First-principles data

At the PET-OMat-S (machine-learned potential) level, a neutral Te-on-Sb antisite in a sheet of BiSbTe3 (20-atom supercell, referenced to the pure elements) shows an energy of formation of 0.8 eV.